Formula & System & Method & Remark & Result \\
\hline
bare β-Ga2O3(010) & ordered monolayer of the amine C12H27N (R-NH2 → RNH2*, R = dodecyl) & rev-vdW-DF2 & not checked against measurements; the uncoated surface has a lower, rebuilt form; a small difference, which magnifies errors; at one density or more, includes a rearrangement of the surface & ΔE per added molecule (1.46 → 2.91 molecules/nm², ΔE < 0 favorable) -2.3 eV; ΔE per added molecule (2.91 → 4.37 molecules/nm², ΔE < 0 favorable) -2.3 eV \\
bare Mo(110) & ordered monolayer of the carboxylic acid C12H22O2 (R-COOH → RCOO* + ½ H2, R = undec-10-enyl) & rev-vdW-DF2 & not checked against measurements; a small difference, which magnifies errors; at one density or more, a carboxylate has bent over, and binds through its carbon too & ΔE per added molecule (3.58 → 4.09 molecules/nm², ΔE < 0 favorable) -2.8 eV; ΔE per added molecule (4.09 → 4.77 molecules/nm², ΔE < 0 favorable) -3.1 eV \\
pristine Al(111) & ordered monolayer of the carboxylic acid C5H10O2 (R-COOH → RCOO* + ½ H2, R = butyl) & rev-vdW-DF2 & not checked against measurements; a thicker slab binds a little more weakly; a small difference, which magnifies errors & ΔE per added molecule (3.63 → 4.15 molecules/nm², ΔE < 0 favorable) -1.7 eV; ΔE per added molecule (4.15 → 4.84 molecules/nm², ΔE < 0 favorable) -2.0 eV \\
bare GaN(10-10) & ordered monolayer of the phosphonic acid C6H7O3P (R-PO(OH)2 → RPO3H* + H*, R = phenyl, H* on a surface anion) & rev-vdW-DF2 & not checked against measurements; a small difference, which magnifies errors; at one density or more, protons moved, so the layer isn't quite the equation's product & ΔE per added molecule (2.43 → 3.04 molecules/nm², ΔE < 0 favorable) -5.9 eV; ΔE per added molecule (3.04 → 4.06 molecules/nm², ΔE < 0 favorable) -2.0 eV \\
adsorbate-free rutile-type GeO2(110) & ordered monolayer of the carboxylic acid C9H18O2 (R-COOH → RCOO* + H*, R = octyl, H* on a surface anion) & BEEF-vdW on rev-vdW-DF2 geometries & not checked against measurements; sensitive to the slab's thickness; a small difference, which magnifies errors; at one density or more, protons moved, so the layer isn't quite the equation's product & ΔE per added molecule (3.74 → 4.20 molecules/nm², ΔE < 0 favorable) 1.4 eV \\
pristine Pt(111) & ordered monolayer of the thiol C11H24OS (R-SH → RS* + ½ H2, R = 11-hydroxyundecyl) & r2SCAN+rVV10 on rev-vdW-DF2 geometries & not checked against measurements; a small difference, which magnifies errors & ΔE per added molecule (3.75 → 4.28 molecules/nm², ΔE < 0 favorable) -2.3 eV; ΔE per added molecule (4.28 → 5.00 molecules/nm², ΔE < 0 favorable) -1.6 eV \\
pristine Ni(111) & ordered monolayer of the phosphonic acid C7H9O3P (R-PO(OH)2 → RPO3H* + ½ H2, R = benzyl) & BEEF-vdW on rev-vdW-DF2 geometries & not checked against measurements; a small difference, which magnifies errors & ΔE per added molecule (3.21 → 3.85 molecules/nm², ΔE < 0 favorable) -0.3 eV; ΔE per added molecule (3.85 → 4.81 molecules/nm², ΔE < 0 favorable) -1.0 eV \\
bare tetragonal SrTiO3(001), SrO-ended & ordered monolayer of the phosphonic acid C8H19O3P (R-PO(OH)2 → RPO3H* + H*, R = octyl, H* on a surface anion) & rev-vdW-DF2 & not checked against measurements; a small difference, which magnifies errors; at one density or more, protons moved, so the layer isn't quite the equation's product; at one density or more, includes a rearrangement of the surface & ΔE per added molecule (2.20 → 3.30 molecules/nm², ΔE < 0 favorable) -2.5 eV \\
H-terminated (111) face of diamond, one H on every top C atom & ordered monolayer of the alkene C20H40 (C-H* + R-CH=CH2 → C-CH2CH2R*, R = octadecyl) & r2SCAN+rVV10 on rev-vdW-DF2 geometries & not checked against measurements; a small difference, which magnifies errors & ΔE per added molecule (3.65 → 4.56 molecules/nm², ΔE < 0 favorable) -2.8 eV; ΔE per added molecule (4.56 → 5.21 molecules/nm², ΔE < 0 favorable) -1.6 eV \\
Si(110):H (1 H per topmost Si) & ordered monolayer of the alkene C6H12 (Si-H* + R-CH=CH2 → Si-CH2CH2R*, R = butyl) & r2SCAN+rVV10 on rev-vdW-DF2 geometries & not checked against measurements; a small difference, which magnifies errors & ΔE per added molecule (3.19 → 4.79 molecules/nm², ΔE < 0 favorable) -1.9 eV \\
clean anatase TiO2(101) surface & ordered monolayer of the thiol C6H6S (R-SH → RS* + H*, R = phenyl, H* on a surface anion) & rev-vdW-DF2 & not checked against measurements; a small difference, which magnifies errors; at one density or more, not every molecule is bonded to the surface; at one density or more, protons moved, so the layer isn't quite the equation's product & ΔE per added molecule (3.45 → 5.17 molecules/nm², ΔE < 0 favorable) -0.3 eV \\
clean monoclinic ZrO2(001) & ordered monolayer of the thiol C6H6S (R-SH → RS* + H*, R = phenyl, H* on a surface anion) & optB88-vdW on rev-vdW-DF2 geometries & not checked against measurements; the surface may rebuild to a lower form; a small difference, which magnifies errors & ΔE per added molecule (2.48 → 3.73 molecules/nm², ΔE < 0 favorable) -1.4 eV \\
bare Ir(111) & ordered monolayer of the carboxylic acid C12H25NO2 (R-COOH → RCOO* + ½ H2, R = 11-aminoundecyl) & optB88-vdW on rev-vdW-DF2 geometries & not checked against measurements; a thicker slab probably binds a little more strongly; a small difference, which magnifies errors & ΔE per added molecule (3.93 → 4.49 molecules/nm², ΔE < 0 favorable) -2.4 eV; ΔE per added molecule (4.49 → 5.24 molecules/nm², ΔE < 0 favorable) -1.7 eV \\
bare α-Al2O3(1-102) & ordered monolayer of the sulfonic acid C4H10O3S (R-SO3H → RSO3* + H*, R = butyl, H* on a surface anion) & r2SCAN+rVV10 on rev-vdW-DF2 geometries & not checked against measurements; a small difference, which magnifies errors & ΔE per added molecule (2.74 → 4.11 molecules/nm², ΔE < 0 favorable) -4.1 eV \\
pristine Rh(111) & ordered monolayer of the carboxylic acid C13H23F3O2 (R-COOH → RCOO* + ½ H2, R = 12,12,12-trifluorododecyl) & BEEF-vdW on rev-vdW-DF2 geometries & not checked against measurements; a small difference, which magnifies errors & ΔE per added molecule (3.22 → 4.02 molecules/nm², ΔE < 0 favorable) -1.7 eV; ΔE per added molecule (4.02 → 4.60 molecules/nm², ΔE < 0 favorable) -0.9 eV \\
hydroxylated rutile SnO2(110), with 4.7 terminal OH and 4.7 bridging OH per nm² & ordered monolayer of the silanetriol C18H40O3Si (O-H* + R-Si(OH)3 → O-Si(OH)2R* + H2O, R = octadecyl) & BEEF-vdW on rev-vdW-DF2 geometries & not checked against measurements; sensitive to the slab's thickness; the silanes aren't cross-linked; a small difference, which magnifies errors & ΔE per added molecule (3.11 → 4.66 molecules/nm², ΔE < 0 favorable) -0.4 eV \\
bare Cu(110) & ordered monolayer of the thiol C8H18S (R-SH → RS* + ½ H2, R = octyl) & r2SCAN+rVV10 on rev-vdW-DF2 geometries & not checked against measurements; without the metal adatoms that real thiolates bind; a thicker slab binds a little more weakly; a small difference, which magnifies errors & ΔE per added molecule (3.72 → 4.46 molecules/nm², ΔE < 0 favorable) -2.6 eV; ΔE per added molecule (4.46 → 5.58 molecules/nm², ΔE < 0 favorable) -2.3 eV \\
clean NiAl(110) & ordered monolayer of the phosphonic acid C12H24F3O3P (R-PO(OH)2 → RPO3H* + ½ H2, R = 12,12,12-trifluorododecyl) & rev-vdW-DF2 & not checked against measurements; a small difference, which magnifies errors & ΔE per added molecule (2.89 → 3.46 molecules/nm², ΔE < 0 favorable) -3.0 eV; ΔE per added molecule (3.46 → 4.33 molecules/nm², ΔE < 0 favorable) -3.6 eV \\
pristine Ta(110) & ordered monolayer of the phosphonic acid C7H9O3P (R-PO(OH)2 → RPO3H* + ½ H2, R = benzyl) & r2SCAN+rVV10 on rev-vdW-DF2 geometries & not checked against measurements; a small difference, which magnifies errors & ΔE per added molecule (3.72 → 4.35 molecules/nm², ΔE < 0 favorable) -2.9 eV; ΔE per added molecule (4.35 → 5.21 molecules/nm², ΔE < 0 favorable) -0.5 eV \\
pristine Au(111) & ordered monolayer of the carboxylic acid C12H22O2 (R-COOH → RCOO* + ½ H2, R = undec-10-enyl) & BEEF-vdW on rev-vdW-DF2 geometries & not checked against measurements; without the herringbone reconstruction; a small difference, which magnifies errors & ΔE per added molecule (3.92 → 4.58 molecules/nm², ΔE < 0 favorable) 0.3 eV; ΔE per added molecule (4.58 → 5.49 molecules/nm², ΔE < 0 favorable) 1.3 eV \\
clean AlN(10-10) & ordered monolayer of the thiol C11H24S (R-SH → RS* + H*, R = undecyl, H* on a surface anion) & optB88-vdW on rev-vdW-DF2 geometries & not checked against measurements; a small difference, which magnifies errors & ΔE per added molecule (2.59 → 3.24 molecules/nm², ΔE < 0 favorable) -4.3 eV; ΔE per added molecule (3.24 → 4.32 molecules/nm², ΔE < 0 favorable) -4.2 eV \\
pristine Pd(111) & ordered monolayer of the thiol C8H18S (R-SH → RS* + ½ H2, R = octyl) & optB88-vdW on rev-vdW-DF2 geometries & not checked against measurements; r2SCAN+rVV10's magnetism here may be an artefact; a small difference, which magnifies errors & ΔE per added molecule (3.81 → 4.36 molecules/nm², ΔE < 0 favorable) -1.7 eV; ΔE per added molecule (4.36 → 5.09 molecules/nm², ΔE < 0 favorable) -1.3 eV \\
bare Ru(10-10) & ordered monolayer of the thiol C12H26S (R-SH → RS* + ½ H2, R = dodecyl) & rev-vdW-DF2 & not checked against measurements; a small difference, which magnifies errors & ΔE per added molecule (3.49 → 4.36 molecules/nm², ΔE < 0 favorable) -3.6 eV \\
pristine Nb(110) & ordered monolayer of the thiol C10H5F17S (R-SH → RS* + ½ H2, R = 1H,1H,2H,2H-perfluorodecyl) & BEEF-vdW on rev-vdW-DF2 geometries & not checked against measurements; a small difference, which magnifies errors & ΔE per added molecule (2.61 → 3.26 molecules/nm², ΔE < 0 favorable) -3.4 eV; ΔE per added molecule (3.26 → 3.72 molecules/nm², ΔE < 0 favorable) -2.9 eV \\